DFT results

Calculations on TiZrSi (I4/mmm) with SCAN (remark: doubtful: it includes the strain energy of another functional's geometry) yield an energy relative to the P-62m structure of 36.91 meV/atom.